1. monoclinic HfO2, Al atom occupying a Hf lattice site complexed with a Sn atom occupying a Hf lattice site, charge 0, spin 1/2, about C1 symmetry, nucleus: Al with 6 O at 1.85 to 2.11 Å, part of the defect, 2.11 Å from the atom with the most spin: DFT-HSE06 (remark: a lower, rearranged state exists; the isotropic part lacks core polarization) isotropic hyperfine parameter a for ²⁷Al -14.8 MHz, ²⁷Al anisotropic hyperfine constant b (A∥ = a + 2b) 0.87 MHz
2. gaseous CoCp(PMe3), name: (cyclopentadienyl)(trimethylphosphine)cobalt: ωB97M-V//ωB97X-D3(BJ) (remark: not checked against measurements; more diffuse functions might bind the anion more; the ion is at best metastable) VDE of the anion 0.11 eV
3. V_N + H near the SiO2/GaN(1-100) interface, 0.5 Å deep in GaN, measured from interface 1: HISS (remark: one site in one model; the defect moves or rebonds away from this site; includes a wider rearrangement of the stack; its depth differs with its charge; not checked against measurements) energy released on binding a free H atom with the Fermi level in the middle of the GaN band gap 2.84 eV
4. complexation equilibrium [InBr(H2O)5]²⁺ + Br⁻ ⇌ [InBr2(H2O)4]⁺ + H2O in water: PBE0-D3(BJ)/SMD//B3LYP-D4 with no outer waters (remark: the same calculation in ωB97M-V/SMD missed its lab check; the method's mean absolute error on like measurements is 10.0 log units) log stability constant (log₁₀ K) at 25 °C 11.3